First-principles data

Q: What does WC give for Ni2SbSn (#59)?
A: The electronic DOS in a window of about ±0.4 eV centered on the Fermi energy is 0.509 states/eV per atom.

Q: What does OFR2 give for the point defect Ba_Sr in GaSiSr (#109) (1-in-10 replacement)?
A: The electronic DOS in a window of about ±0.4 eV centered on the Fermi energy is 0.431 states/eV per atom.

Task: estimate the TASK result for a film, in (001) orientation, of GeTe4Y5 (~9 Å thick, outermost Y replaced by Lu).
Answer: electronic DOS in a window of about ±0.2 eV centered on the Fermi energy 0.339 states/eV per atom

Task: estimate the r2SCAN+rVV10 result for the AlInSe2(001) surface (#15) (9.8-Å-thick slab).
Answer: calculated minimum direct band gap 1.598 eV

Q: What does DFT-r2SCAN give for the point defect As_Te (site 2 of 2) in Ge7S3Se2Te2 (#1) (1-in-4 replacement) (remark: doubtful: it includes the strain energy of another functional's geometry)?
A: The energy of substitution is 0.37 eV.

Task: estimate the SevenNet-l3i5 (machine-learned potential) result for the (010) surface of Mg8Au3Bi2 (Cmmm) (7.3 Å film).
Answer: surface energy per unit area 0.33 J/m²

Task: estimate the DFT-HSE06 result for As substituting for C (site 2 of 2) in 4H-SiC (P63mc) (25% As).
Answer: calculated HOMO-LUMO gap 0.000 eV

Q: What does DFT-PBEsol give for AuBa2NRh (#123)?
A: The C33 is 271.0 GPa, the C44 is 18.88 GPa, the ν (Hill average) is 0.306, the aggregate compressional wave velocity V_P is 3.661 km/s, the polycrystalline transverse sound velocity is 1.935 km/s and the Debye characteristic temperature from elastic data is 223.4 K.

Q: What does rMS-RPBEl give for the C2GeSi(100) surface (#40) (13.2-Å-thick slab)?
A: The electronic DOS in a window of about ±0.2 eV centered on the Fermi energy is 0.226 states/eV per atom.

Task: estimate the OFR2 result for NbWSe2Te2 (Cm) (remark: doubtful: it includes the strain energy of another functional's geometry).
Answer: heat of formation -0.51 eV/atom

Task: estimate the PBEsol+DMFT result for the orthorhombic nickel diselenide(001) surface (3.6-Å-thick slab).
Answer: maximum PM-phase persistent d-shell moment 0.090 μ_B, max. instantaneous d moment 1.036 μ_B and quasiparticle mass enhancement factor m*/m_b 1.256

Q: What does DFT-r2SCAN give for the (010) surface of CsOsNO3 (Pnma) (10.9 Å film)?
A: The VBM depth below vacuum is 7.11 eV.

Task: estimate the WC result for the Cd2S3TeZn2(11-20) surface (#160) (6.1-Å-thick slab) (remark: doubtful: it includes the strain energy of another functional's geometry).
Answer: surface energy per unit area 0.36 J/m²

Task: estimate the DFT-r2SCAN result for the Mo3Ti(010) surface (#71) (4.4-Å-thick slab).
Answer: electronic DOS in a window of about ±0.2 eV centered on the Fermi energy 1.379 states/eV per atom

Q: What does MACE-MPA-0+D3(BJ) (machine-learned potential) give for a neutral K vacancy in KInSbH (R3m) (52-atom cell, from the pure elements)?
A: The ΔE_f is 1.70 eV.

Task: estimate the PBEsol+DMFT result for Ba2Cu2Cr2TeS5 (Pm).
Answer: maximum PM-phase persistent d-shell moment 3.219 μ_B and max. instantaneous d moment 3.413 μ_B

Task: estimate the DFT-PBEsol result for the (11-20) surface of RbLiRhF6 (P312) (5.3 Å film).
Answer: surface energy per unit area 0.69 J/m²

Task: estimate the HISS result for the Cd5SSe4(100) surface (#82) (19.1-Å-thick slab).
Answer: calculated minimum direct band gap 1.632 eV

Task: estimate the DFT-r2SCAN result for GaMg6Zn (#38).
Answer: unit cell dimension a 4.858 angstrom, unit-cell parameter b 6.388 angstrom and lattice parameter c 10.40 angstrom

Task: estimate the DFT (LDA) result for the Mo3RbSe3(0001) surface (#176) (8.9-Å-thick slab).
Answer: electron affinity (EA) 4.41 eV

Task: estimate the DFT-HSE06 result for the Ag7Cu2(100) surface (#2) (9.6-Å-thick slab) (remark: doubtful: a label or description may not fit the structure that was computed).
Answer: electronic DOS in a window of about ±0.2 eV centered on the Fermi energy 0.289 states/eV per atom

Task: estimate the r2SCAN+D3(BJ)-ATM result for the point defect v_Ba^0 in BaGeMg (#198) (24-atom cell, μ_i = μ_i(pure element)) (remark: doubtful: it includes the strain energy of another functional's geometry).
Answer: ΔE_f 3.76 eV

Task: estimate the DFT-r2SCAN result for the (001) surface of Nb6Mo5Rh (Immm) (20.3 Å film).
Answer: electronic DOS in a window of about ±0.2 eV centered on the Fermi energy 0.703 states/eV per atom

Task: estimate the rev-vdW-DF2 result for ThCr2Si2-type As2BaRh2 (#139).
Answer: electronic DOS in a window of about ±0.4 eV centered on the Fermi energy 0.696 states/eV per atom

Task: estimate the MACE-MPA-0 (machine-learned potential) result for the point defect K_Cs^0 in CsKO (#12) (36-atom cell, μ_i = μ_i(pure element)).
Answer: ΔE_f 0.03 eV

Q: What does DFT-r2SCAN give for Al2SSeTe (#9)?
A: The bulk modulus K is 27 GPa.

Q: What does DFT (LDA) give for the point defect H_i^0 in Au2IrSc (#123) (32-atom supercell)?
A: The electronic DOS in a window of about ±0.4 eV centered on the Fermi energy is 0.209 states/eV per atom.

Q: What does DFT-PBEsol give for the (10-10) surface plane of potassium hexafluorouranate(IV) (K2UF6) (#189) (22.7-Å-thick slab)?
A: The average nearest-neighbor distance ⟨d_NN⟩ is 2.360 angstrom, the height difference between the highest and lowest nuclei in the film is 20.58 angstrom and the minimum distance between any two atoms is 2.220 angstrom.

Task: estimate the DFT-PBEsol result for a film, in (100) orientation, of CaGaIr2Si (thickness t ≈ 8 Å (ordered-cell indices), Sr substitution at the outermost Ca sites).
Answer: electron work function 3.89 eV

Q: What does DFT-r2SCAN give for the (10-10) surface of ThPtIn (P-62m) (19.5 Å film)?
A: The electron work function is 3.18 eV.

Q: What does RS-DDH give for B2Ba2ClO6Y (#11)?
A: The calculated maximum gap around the Fermi energy is 7.127 eV and the calculated HOMO-LUMO gap is 7.127 eV.

Q: What does DFT-r2SCAN give for the (100) surface of CaRuRhC2 (I-4m2) (14.8 Å film)?
A: The electronic DOS in a window of about ±0.2 eV centered on the Fermi energy is 0.344 states/eV per atom.